Crystal, Symmetry, Functional, Formation energy [eV/atom]
KMgNiF7, C2/m, r²SCAN, -2.7
orthorhombic Nb3Hf2BC4, Cmcm, r²SCAN, -0.9
trigonal Fe3Ca2NaO9, P-3c1, r²SCAN, -2.0
monoclinic Ca3B2O4F4, C2, r²SCAN, -3.5
tetragonal Rh2Fe, I4/mmm, r²SCAN, -0.1
BePtTe3, R-3, r2SCAN+rVV10, -0.3
hexagonal Sn2Pt2Sc, P6_3/mmc, r²SCAN, -0.8
Ca2Mn3O8, R-3m, r2SCAN+rVV10, -2.5